DFT results

B1 aluminum nitride / r²SCAN+D3(BJ)-ATM / low-frequency dielectric constant 17; vs experiment: AlN (P63mc): static permittivity 8.7 (at 10 GHz)